Calculated properties

At the DFT (LDA) level, the I_S defect (3-fold site) in antimony(III) sulfide (Sb2S3) [R-3m, rhombohedral] (1 in 21) (remark: doubtful: it includes the strain energy of another functional's geometry) shows a substitutional energy of 0.26 eV. At the DFT (PBEsol) level, ordered Li4In2Al0.5Ga0.5As [C2/m, monoclinic] shows a formation energy of -0.31 eV/atom. At the DFT (PBE) level, a (010)-oriented surface of Ge2BiSbTe5 [Cm, monoclinic] (12.3 Å film) shows an IP of 4.70 eV. According to LAK, TaWMo2 [Fm-3m] has a mean density of states in a window of roughly ±0.4 eV centred on E_F of 0.455 states/eV per atom. According to HSE06@PBE, the Mg_Zn defect in ZnN2O6 [Pa-3, cubic] (1 in 4) has a computed maximum gap around the Fermi energy of 5.506 eV and a computed HOMO-LUMO energy gap ΔE_HL of 5.506 eV. According to optB86b-vdW, the V_Si^{0} defect (5-fold site) in IrLaSi3 [I4mm, tetragonal] (45-atom cell) has a mean density of states in a window of roughly ±0.4 eV centred on E_F of 0.333 states/eV per atom. In experiments on Al2O3 (amorphous), the electron affinity is 3 eV. According to DFT (r2SCAN), a (110)-oriented surface of theta-aluminium oxide (8.6 Å film) has a CBM depth below vacuum of 2.91 eV. At the DFT (r2SCAN) level, ordered Sn0.5Ge1.5SiN4 [Pm, monoclinic] shows a lattice constant a of 7.936 Å, a b-axis length of 3.076 Å and a c of 8.065 Å. At the DFT (PBEsol) level, a (11-20)-oriented surface of ordered Mg0.5Zn0.5S0.5Se0.5 [P3m1, trigonal] (7.9 Å film) shows an IP of 6.15 eV. At the DFT (LDA) level, Ru5Si3 [Pbam] shows a lattice constant a of 5.184 Å, a b-axis length of 9.729 Å, a c of 3.995 Å, a D_calc of 9.719 g cm⁻³, an average nearest-neighbour interatomic distance of 2.411 Å and a closest atom–atom distance of 2.359 Å. At the PET-OMat-S (machine-learned potential) level, a sheet of BeZn3Si4C4S4 (remark: doubtful: the cell and its end members may not have kept one structure) shows a mixing enthalpy ΔH_mix with respect to BeSiCS and ZnSiCS in the same 2D structure of -9.851 meV/atom. At the DFT (PBEsol) level, the (010) surface of B4N3P [Cm] (6.8 Å film) shows an IP of 5.69 eV. At the r²SCAN+rVV10 level, a free-standing 2D crystal of BiSb5Se2Te7 [Cm, monoclinic] (2 layers) shows an orientationally averaged effective hole mass (harmonic average) of 1.102 m_0. At the DFT (r2SCAN) level, the O_i^{0} defect in Ga2InAs3 [Pm, monoclinic] (24-atom cell, from the pure elements) shows an E_form of -0.96 eV. According to LAK, PdPt3Si4 [Pmc2_1, orthorhombic] has a mean density of states in a window of roughly ±0.4 eV centred on E_F of 0.253 states/eV per atom. According to PBE+D3, a (11-20)-oriented surface of PbSnGe2 [P3m1, trigonal] (4.5 Å film) has a surface energy γ of 0.58 J/m². According to PET-OMat-S+D3(BJ) (machine-learned potential), ordered Mg0.4Cd0.4Hg0.2Te0.4Se0.6 [P1, triclinic] has a formation energy of -0.61 eV/atom. According to DFT (PBE), a (100)-oriented surface of ordered TaAs0.5P0.5 [Imm2, orthorhombic] (6.7 Å film) has a workfunction of 4.85 eV. According to DFT (PBE), AlScGaBN4 [Aem2, orthorhombic] has a formation energy of -0.96 eV/atom. According to DFT (r2SCAN), a (010)-oriented surface of ordered Zr0.5Ti0.5O2 [P2_1/m, monoclinic] (3.8 Å film) has an average nearest-neighbour interatomic distance of 1.862 Å, a separation of the film's two opposite outermost atomic planes of 2.437 Å and a closest atom–atom distance of 1.804 Å. At the optB86b-vdW level, ordered GeS0.5Te0.5 [Cm, monoclinic] shows a computed E_g (direct) of 0.473 eV. According to rVV10, Nb2CAs MAX phase [P63/mmc] has a mean density of states in a window of roughly ±0.4 eV centred on E_F of 0.361 states/eV per atom. At the DFT (PBEsol) level, a (100)-oriented surface of AgIrSi2 [Pmn2_1, orthorhombic] (7.1 Å film) shows a mean density of states in a window of roughly ±0.2 eV centred on E_F of 0.271 states/eV per atom. According to DFT (PBE), potassium tellurate(IV) (K2TeO3) [P-3, trigonal] has a CBM effective mass of 1.17 m_0.